r²SCAN+U run on InVF4 [C2/c] finished: percent a-axis strain at 1% volumetric strain = 0.25, percentage b-axis strain at 1% volumetric strain = 0.32, percent c-axis strain at 1% volumetric strain = 0.36
r²SCAN + SOC run on orthorhombic silver indium sulfide (remark: The undoped crystal's own electrons and holes change the coefficient by 10 μV/K or more up to 10¹⁸ per cm³ at 900 K, and the second set's often at heavier doping and lower temperature too. Those values hang on the gap, and on giving electrons and holes the same relaxation time. r2SCAN usually makes a gap too narrow. HSE06 gives these bands a gap of 1.61 eV) finished: thermoelectric power of the undoped crystal at 600 K = -661 uV/K, thermoelectric power of the undoped crystal at 900 K = -451 uV/K
r²SCAN+U run on MnSnVF6 [P-31c] (remark: has imaginary modes; without LO-TO splitting) finished: highest-frequency Γ mode without LO–TO splitting = 468 cm^-1
DFT-r2SCAN run on KFeS2 [C2/c] finished: magnetic moment = 0.00 μ_B/atom